aqueous Si-N scission with HF₂⁻ as the etching species (Si(OH)₃-N(CH₃)SiH₃ cluster for SiCN), 3 further explicit waters, etchant at 1 mol/L, associative path / B3LYP-D4/C-PCM (remark: this method missed its lab check; ωB97M-V's Si-N barriers are far below those from measured etch rates) / ΔG(lower → upper point) at T = 25 °C using the barrier-determining pair from ωB97M-V 52.7 kJ/mol
MoSi₂ (I4/mmm), Sᵢ migration, at the highest saddle for diffusion within the (001) plane, S next to 2 Si and 3 Mo, host Si displaced off the lattice sites / DFT-r2SCAN / S Bader charge -1.54 e / S Bader volume 15.0 Å3
interstitial H near the SiO₂/Si(111) interface, 2.0 Å into the amorphous SiO2 from interface 1, bonded to 1 O at charge +1, bonded to 1 Si at charge -1, Fermi level at the VBM of Si, against H2 molecules / DFT-r2SCAN (remark: one site in one model; its depth differs with its charge; not checked against measurements) / formation energy for a defect charge of -1 1.78 eV
amorphous indium-zinc oxide (5:1 In:Zn), O atom (bonded to 3 In at 2.18 to 2.26 Å), defect-free, quenched sample 4 / HSE06 on r²SCAN geometries (remark: such values missed their lab check; a learned potential made the glass) / ¹⁷O NMR quadrupolar coupling parameter C_Q 2.36 MHz
corundum (Al₂O₃), Ca-H pair (Ca(Al)–Hᵢ), charge -1, spin 1/2, about C1 symmetry, nucleus: O with 4 Al at 1.86 to 2.01 Å and 1 H at 2.01 Å, 2.01 Å from the atom with the most spin / r²SCAN on HSE06 geometries (remark: this charge is never the stable one; in a test radical the isotropic part was over 25% off the all-electron value) / ¹⁷O isotropic hyperfine coupling constant -45.6 MHz / ¹⁷O dipolar hyperfine coupling T (A∥ = a_iso + 2T) -10.3 MHz
isolated Sc atom dissolved in sp²-bonded a-BN, mean over cells' lowest sites / DFT-r2SCAN (remark: not checked against measurements; the glass is a bond-switching model; charge or spin leaves the guest in some cells; the guest binds to a flaw of the glass in some cells; inside a band) / charge-state transition level (+3/+2) referenced to the VBM -0.61 eV
Ru(hfac)2(CO)2 adsorbed on Ru(0001) precovered with 23.9 B per nm², 1.59 nm² cell, hfac: hexafluoroacetylacetonate / RPBE//rev-vdW-DF2 (remark: the same calculation in rev-vdW-DF2 missed its lab check on clean surfaces; the search may have missed a lower arrangement of the layer) / surface binding energy of the adsorbate, Eb (negative if bound) 0.59 eV
rutile TiO₂ (P4₂/mnm), Cu at the Ti position / DD-RSH-CAM / Cu–O nearest-neighbour bond length for charge +1 1.94 Å / displacement of Cu from the lattice site in charge state +1 0.28 Å
4H-SiC (P6₃mc), As-B pair (As(Si)–B(C)), in its lowest form at each charge / DD-r²SCAN (remark: not checked against measurements) / algebraically smallest eigenvalue of Pij, the elastic dipole tensor, in the 0 charge state (positive if the crystal expands) 9.3 eV / intermediate eigenvalue of the elastic dipole tensor in charge state 0 (positive for lattice expansion) 10.0 eV / elastic dipole tensor, max. principal value (q = 0, > 0 for expansion) 10.2 eV
WOCl₄(ads) on bare monoclinic-phase ZrO₂(-111), coverage 0.75 per nm², intact / ωB97M-V//r²SCAN+rVV10 (remark: not checked against measurements; partly dissociated, with a bond stretched by over 18%) / adsorption energy, negative when adsorption is favourable -3.34 eV
tetragonal SrTiO₃(001) (SrO termination), clean at the outset, after O→Cl exchange of 0.8 O per nm² with 2 Cl per O removed, reaction O(surface) + 2 HCl(g) → 2 Cl(surface) + H2O(g), 1.21 nm² cell / r²SCAN+rVV10 (remark: not checked against measurements) / avg. reaction energy, zero to current coverage -3.62 eV
non-crystalline In₂O₃, O atom (bonded to 3 In; 3.00 Å from the defect) at interstitial H (charge +1; as a hydroxyl; nearest metals In at 2.4 Å, In at 2.4 Å, In at 2.5 Å, In at 2.7 Å and In at 3.5 Å) / DFT-r2SCAN (remark: such values missed their lab check; a learned potential made the glass; the structure isn't a minimum in HSE06) / ¹⁷O NMR quadrupolar coupling parameter C_Q 3.97 MHz / EFG tensor asymmetry 0.21
Pca2₁ Hf₀.₇₅Zr₀.₂₅O₂ with 12.5% Ga on cation sites, compensated by vacancies on 3.12% of O sites, stress-free, one quasi-random Hf21Zr7Ga4O62 cell, lowest unconstrained path found for polarization reversal in 32 formula units / HSE06 on r²SCAN+rVV10 geometries / theoretical electronic band gap (at the transition state) 4.6 eV
GaP (F-43m) with Si on 3.12% of the P sites (7.7×10²⁰ cm⁻³), periodic array of neutral dopants, at the undoped r2SCAN lattice, no spin-orbit coupling / TASK on r²SCAN geometries (remark: not checked against measurements) / EV − EF 0.206 eV / εc − εF 2.439 eV
amorphous In-Ga-Zn-O (In:Ga:Zn = 2:3:1), Ga atom (bonded to 4 O; 2.57 Å from the defect) at an O vacancy (charge +2; the missing O was bonded to 3 In and 1 Ga; nearest metals In at 2.4 Å, In at 2.4 Å, In at 2.5 Å, Ga at 2.6 Å and Ga at 2.6 Å) / DFT-r2SCAN (remark: not checked against measurements; a learned potential made the glass; includes a lasting rearrangement of the glass; without the cell's charged background, about 0.2 eV higher per unit of positive charge; with the core hole its sign may differ) / Ga 1s XPS binding energy shift (initial-state approximation) referenced to the mean of all Ga sites in the defect-free film 0.12 eV / ΔEB(Ga 1s, initial state) with respect to the same site in the defect-free cell 0.36 eV
amorphous In-Ga-Zn oxide (In:Ga:Zn = 3:1:1), O atom (bonded to 3 In and 1 Zn; 3.58 Å from the defect) at an O vacancy with one H 4.0 Å away (charge -1; as H on metal; the missing O was bonded to 2 In and 2 Zn; the metals nearest to the vacant site are Ga at 1.6 Å, In at 1.6 Å, Zn at 2.1 Å, Ga at 3.2 Å and Zn at 3.4 Å) / DFT-r2SCAN (remark: such values missed their lab check; a learned potential made the glass; it may ionize in a larger cell; metals trap two of the electrons, and in HSE06 such forms are almost never as stable as charge +1) / ¹⁷O NMR quadrupolar coupling parameter C_Q 2.10 MHz / EFG tensor asymmetry 0.10